Within r²SCAN+rVV10, the reaction La-O-H* + Zr(NMe2)4 → La-O-Zr(NMe2)3* + HNMe2 (next cycle's ligand exchange; following O-H* + LaCp3 → O-La(C5H5)2* + CpH and then O-La(C5H5)2* + H2O → O-La(C5H5)(OH)* + CpH and then O-La(C5H5)(OH)* + H2O → O-La(OH)2* + CpH; the grafted La is bonded to two O and two OH of the surface) on α-cristobalite SiO2(101) with 4.9 single silanols per nm² (1.63 nm² cell) (remark: not checked against measurements; includes a rearrangement of the surface; other bonds change too; the starting surface has a lower form) is found to have an E(pre-reaction complex) − E(surface) − E(gas-phase reactant) of -2.71 eV.